First-principles data

transition-state theory on rev-vdW-DF2//r2SCAN+rVV10 gives the reaction O-H* + SiMe2(tBu)(NMe2) → O-SiMe2(tBu)* + HNMe2 (SiMe2(tBu)(NMe2) = (tert-butyl)(dimethylamino)dimethylsilane) on amorphous Al<sub>2</sub>O<sub>3</sub> with 7.2 OH/nm² (A = 1.11 nm², P = 10 Pa) (remark: this method missed its lab check on sticking probabilities; one patch of a glass that a learned potential made; the saddle may be that of another motion; the slab has a lower form) a log10 of the net rate per site in s⁻¹, ignoring competing reactions (150 °C) of -8.6, a log10 of the net rate per site in s⁻¹, ignoring competing reactions (250 °C) of -7.7, a log10 of the net rate per site in s⁻¹, ignoring competing reactions (350 °C) of -7.1 and a log10 of the net rate per site in s⁻¹, ignoring competing reactions (450 °C) of -6.7. transition-state theory on r2SCAN+rVV10 predicts that the reaction O-H* + Ru(tmm)(CO)3 → O-Ru(CO)3(tmm·H)* (Ru(tmm)(CO)3 = tricarbonyl(trimethylenemethane)ruthenium) at a full inhibitor layer of butylphosphonic acid (bound by BuPO3H2 + OH* → PC4H10O3* + H2O; 4.5 per nm²) on hydroxylated m-ZrO<sub>2</sub>(-111) with 4.5 bridging OH/nm² (A = 1.33 nm², P = 10 Pa) (remark: not checked against measurements; a structure isn't fully relaxed; from a constrained structure, not a true saddle; other bonds change too; the final products' energy is unknown; the reference layer relaxed to a lower form; with estimated vibrations) has a log10 of the net rate per site in s⁻¹, ignoring competing reactions (150 °C) of -79.7, a log10 of the net rate per site in s⁻¹, ignoring competing reactions (250 °C) of -64.6 and a log10 of the net rate per site in s⁻¹, ignoring competing reactions (350 °C) of -54.3. transition-state theory on HSE06-D3(BJ)//r2SCAN+rVV10 predicts that the reaction Ru(tmm)(CO)3 → Ru(tmm)(CO)2* + CO (Ru(tmm)(CO)3 = tricarbonyl(trimethylenemethane)ruthenium) at a full inhibitor layer of CF3COOH (bound by CF3COOH + NH2* → C2O2F3* + NH3; 3.4 per nm²), less one molecule per cell, on a-Si<sub>3</sub>N<sub>4</sub> slab terminated by NH<sub>2</sub> (4.3 nm⁻²) and NH (4.3 nm⁻²) (A = 1.16 nm², P = 10 Pa) (remark: not checked against measurements; an unconfirmed saddle; its edge-sharing tetrahedra may be unusually reactive; one patch of a glass that a learned potential made; the slab has a lower form; with estimated vibrations) has a log10 of the net rate per site in s⁻¹, ignoring competing reactions (150 °C) of -16.0, a log10 of the net rate per site in s⁻¹, ignoring competing reactions (250 °C) of -13.0 and a log10 of the net rate per site in s⁻¹, ignoring competing reactions (350 °C) of -10.9. transition-state theory on r2SCAN+rVV10 gives the reaction O-H* + RuO4 → O-RuO3(OH)* at a full inhibitor layer of (dimethylamino)trimethylsilane (bound by SiMe3(NMe2) + H* → SiC3H9* + C2H7N; 2.8 per nm²) on amorphous SiO<sub>2</sub> with 4.1 OH/nm² (A = 1.45 nm², P = 10 Pa) (remark: not checked against measurements; one patch of a glass that a learned potential made; the product can fall back, so it assumes a further step that takes 1 s; the slab has a lower form; with estimated vibrations) a log10 of the net rate per site in s⁻¹, ignoring competing reactions (150 °C) of -27.3, a log10 of the net rate per site in s⁻¹, ignoring competing reactions (250 °C) of -24.4 and a log10 of the net rate per site in s⁻¹, ignoring competing reactions (350 °C) of -22.4. transition-state theory on optB88-vdW//r2SCAN+rVV10 gives the reaction [CH3S]* + Hf(NMe2)4 → NMe2* + [CH3S]Hf(NMe2)3 (Hf(NMe2)4 = tetrakis(dimethylamido)hafnium) at a full inhibitor layer of methanethiol (bound by MeSH + OH* → CH3S* + H2O; 3.3 per nm²) on amorphous HfO<sub>2</sub> with 6.7 OH/nm² (A = 1.19 nm², P = 10 Pa) (remark: not checked against measurements; from a constrained structure, not a true saddle; one patch of a glass that a learned potential made; the products lie above the transition state; the separated products may be too high; with estimated vibrations) a log10 of the net rate per site in s⁻¹, ignoring competing reactions (150 °C) of -3.5, a log10 of the net rate per site in s⁻¹, ignoring competing reactions (250 °C) of -4.3 and a log10 of the net rate per site in s⁻¹, ignoring competing reactions (350 °C) of -4.8. transition-state theory on optB88-vdW//r2SCAN+rVV10 gives the reaction O-H* + MoCl5 → O-MoCl4* + HCl at a full inhibitor layer of bis(dimethylamino)dimethylsilane (bound by SiMe2(NMe2)2 + H* → SiC4H12N* + C2H7N; 2.0 per nm²), less one molecule per cell, on amorphous TiO<sub>2</sub> with 4.1 OH/nm² (A = 1.46 nm², P = 10 Pa) (remark: not checked against measurements; one patch of a glass that a learned potential made; with estimated vibrations) a log10 of the net rate per site in s⁻¹, ignoring competing reactions (250 °C) of 3.7, a log10 of the net rate per site in s⁻¹, ignoring competing reactions (400 °C) of 3.6 and a log10 of the net rate per site in s⁻¹, ignoring competing reactions (550 °C) of 3.0. transition-state theory on r2SCAN+rVV10 predicts that the reaction C5H7O2* + NH3 → Hacac + NH2* at a full inhibitor layer of acetylacetone (enol) (bound by Hacac → C5H7O2* + ½ H2; 2.7 per nm²) on clean (110) surface of tungsten (A = 1.48 nm², P = 10 Pa) (remark: this method missed its lab check on layers' densities and losses; the loss may only thin the layer) has a log10 of the net rate per site in s⁻¹, ignoring competing reactions (150 °C) of -15.9, a log10 of the net rate per site in s⁻¹, ignoring competing reactions (250 °C) of -11.3, a log10 of the net rate per site in s⁻¹, ignoring competing reactions (350 °C) of -8.3 and a log10 of the net rate per site in s⁻¹, ignoring competing reactions (450 °C) of -6.0. transition-state theory on r2SCAN+rVV10 gives the reaction Ru(dmbd)(CO)3 → Ru(dmbd)(CO)2* + CO* (Ru(dmbd)(CO)3 = tricarbonyl(2,3-dimethylbutadiene)ruthenium) at a full inhibitor layer of acetylacetone (enol) (bound by Hacac → C5H7O2* + ½ H2; 2.5 per nm²), less one molecule per cell, on bare Ru(0001) (1.57 nm² cell, gas at 10 Pa) (remark: not checked against measurements; a higher saddle may lie on the way; an upper limit; the rate leaves out the wait in a deeper state, so may be far too fast; with estimated vibrations) a log10 of the net rate per site in s⁻¹, ignoring competing reactions (150 °C) of 4.2, a log10 of the net rate per site in s⁻¹, ignoring competing reactions (250 °C) of 4.1 and a log10 of the net rate per site in s⁻¹, ignoring competing reactions (350 °C) of 4.1.